Calculated properties

According to r2SCAN + SOC, Zn₂Pd₃Mn (P4/mmm, no. 123) has a local orbital moment on Mn for spin quantisation along the c axis of 0.012 μB and a manganese orbital moment m_orb for S ∥ a of 0.013 μB. At the r2SCAN + SOC level, n-type carriers in MoW₂Te₄Se₂ (P3m1, no. 156) (remark: The undoped crystal's own electrons and holes change the coefficient by 10 μV/K or more up to 10¹⁸ per cm³ at 300 K, up to 10¹⁹ at 600 K and up to 10²⁰ at 900 K, and the second set's often at heavier doping and lower temperature too. Those values hang on the gap, and on giving electrons and holes the same relaxation time. r2SCAN usually makes a gap too narrow. HSE06 gives these bands a gap of 0.38 eV) shows an absolute Seebeck coefficient S(T = 600 K) at doping level N = 1e+21 cm⁻³ of -54 μV K⁻¹. According to r2SCAN meta-GGA, a neutral hafnium-site vacancy in Zr₅Hf (P6/mmm, no. 191) (hafnium chemical potential at its upper limit) (remark: ends as Zr on Hf's site beside a vacancy of Zr) has a defect formation enthalpy ΔHf of 2.05 eV. According to r2SCAN meta-GGA, GaLaSr (Cmcm, no. 63) has a crystal binding energy relative to isolated atoms of 3.28 eV/atom, an electronic DOS g(EF) of 0.63 per eV per atom, a Sommerfeld parameter γ from the bare DOS at EF of 4.47 mJ/(mol K²) and a calculated density of 4.43 g/cc. At the r2SCAN with HSE06 band edges level, Al on Ti's site in ScTiSbO6 (P-31c) (in the growth that favours it most) (remark: further charges may be stable) shows a midgap formation energy of 0.29 eV. According to r2SCAN meta-GGA, Fe₂YLaSi₂ (P4mm, no. 99) has an antiferromagnetic-to-paramagnetic transition temperature of 433 K, a mean-field transition temperature TMF of 574 K, a Weiss constant θ of 20 K, a magnon bandwidth of 608 meV, a spin-wave velocity along the fastest direction of 130 km s⁻¹ and a minimum spin-wave velocity of 23 km s⁻¹. At the r2SCAN + SOC level, PdCo (Pmma, no. 51) shows a magnetic anisotropy constant K of 0.67 MJ/m³, a magnetocrystalline anisotropy (MCA) of 0.11 meV per magnetic atom, a μ₀H_a of 1.6 T, a dimensionless magnetic hardness (κ) of 0.85 and a theoretical (BH)_max of 229 kJ/m³. At the r2SCAN meta-GGA level, Au-197 Mossbauer data on AuPt₈Ca₃ (R3m, no. 160) shows an Au quadrupole splitting of -0.12 mm/s, a Vzz at the Au nucleus of -1.18 ×10²¹ V/m² and a η of the EFG at Au of 0.00. At the r2SCAN meta-GGA level, Ir₂La₃Ge₄ (C2/m, no. 12) shows a Vzz at the Ir nucleus of 11.8 ×10²¹ V/m², a η of the EFG at Ir of 0.49, an Ir quadrupolar coupling constant CQ (absolute value) of 234 MHz and a maximum iridium nuclear quadrupole resonance (NQR) frequency of 122 MHz. According to r2SCAN with HSE06 band edges, tantalum-site nickel in TaInSr₂O₆ (P2₁/c, no. 14) (at the chemical potential limit most favorable to the defect) (remark: further charges may be stable) has a defect formation energy at the valence band maximum (q = +2) of 0.44 eV. At the r2SCAN + SOC level, Co₄ScGe₂ (P4₂/mnm, no. 136) shows a local orbital moment on Sc for spin quantisation along the c axis of -0.019 μB and a scandium orbital moment m_orb for S ∥ a of -0.010 μB. According to r2SCAN meta-GGA, AlMg₃La₄ (P4/mmm, no. 123) has a bulk resistivity times mean free path along the axis where the product is largest of 56.9 ×10⁻¹⁶ Ω m². According to r2SCAN meta-GGA, IrAl2 (Pnma) has a Vzz at the Ir nucleus of -24.8 ×10²¹ V/m², a η of the EFG at Ir of 0.10, an Ir quadrupolar coupling constant CQ (absolute value) of 490 MHz and a maximum iridium nuclear quadrupole resonance (NQR) frequency of 245 MHz. According to r2SCAN with HSE06 band edges, zirconium-site iron in ordered Zr₀.₅Ti₀.₅O₂ (P2/c, no. 13) (remark: further charges may be stable) has a zero-phonon line for electron capture in charge state +3 of 3.19 eV, a reorganisation energy λ for electron capture by a centre of charge +3 of 0.68 eV, a mean phonon energy of the q → q − 1 electron-capture transition with q = +3 of 67 meV, a classical barrier for nonradiative electron capture in the +3 charge state of 2.31 eV, an emission peak energy for radiative electron capture in charge state +3 of 2.51 eV and a PL band width W(300 K) for electron capture by the +3 state of 0.54 eV. According to HSE06 hybrid DFT, AuLaOSe (P2₁, no. 4) has a computed E_gap with SO coupling of 2.07 eV and a computed SOC-corrected minimum direct gap of 2.10 eV. According to r2SCAN + SOC, n-type carriers in Sc₂GeO₅ (C2/c, no. 15) has an absolute Seebeck coefficient S(T = 300 K) at doping level N = 1e+21 cm⁻³ of -54 μV K⁻¹. At the r2SCAN + SOC level, PdPb₂Br₆ (P2₁/c, no. 14) (remark: The undoped crystal's own electrons and holes change the coefficient by 10 μV/K or more up to 10¹⁸ per cm³ at 900 K, and the second set's often at heavier doping and lower temperature too. Those values hang on the gap, and on giving electrons and holes the same relaxation time. r2SCAN usually makes a gap too narrow. HSE06 gives these bands a gap of 2.34 eV) shows an intrinsic Seebeck coefficient along the direction of highest electrical conductivity at 600 K of 81 μV K⁻¹. At the r2SCAN meta-GGA level, SnInPtCa (C2/m, no. 12) shows a Vzz at the Pt nucleus of -7.19 ×10²¹ V/m² and a η of the EFG at Pt of 0.73. At the HSE06 + SOC level, n-type carriers in TaLaO₄ (I4₁/a, no. 88) shows an absolute Seebeck coefficient S(T = 600 K) at doping level N = 1e+18 cm⁻³ of -787 μV K⁻¹, an absolute Seebeck coefficient S(T = 600 K) at doping level N = 1e+19 cm⁻³ of -589 μV K⁻¹, an absolute Seebeck coefficient S(T = 600 K) at doping level N = 1e+20 cm⁻³ of -390 μV K⁻¹ and an absolute Seebeck coefficient S(T = 600 K) at doping level N = 1e+21 cm⁻³ of -192 μV K⁻¹. At the r2SCAN+rVV10 level, Ba₂ZnAs₂(010) (Ibam) covered by Pd₂Si(101̄0) (P6̄2m) (remark: this method failed a lab check: work of separation) shows a work per unit area to separate the interface into two free surfaces of 1.25 J/m2. According to r2SCAN + SOC, Ti2CoIr2PdAl2 (P-4m2) has a magnetic anisotropy constant K of -1.08 MJ/m³ and a magnetocrystalline anisotropy (MCA) of -0.76 meV per magnetic atom. At the r2SCAN+rVV10 level, Au-197 Mossbauer data on AuCs₂I₆Br (I4/mmm, no. 139) shows an Au quadrupole splitting of 1.22 mm/s, a Vzz at the Au nucleus of 11.5 ×10²¹ V/m² and a η of the EFG at Au of 0.00. According to r2SCAN + SOC, Ga₂FeNb₆ (P6̄2m, no. 189) has a magnetic anisotropy constant K of -0.0080 MJ/m³ and a magnetocrystalline anisotropy (MCA) of -0.0075 meV per magnetic atom. According to DD-RSH-CAM, Nb on Ti's site in Pb2Ti3O8 (C2/m) (site 4h at 0 0.26 0.5) (remark: further charges may be stable) has a (+/0) level's depth below the conduction band minimum of 0.77 eV.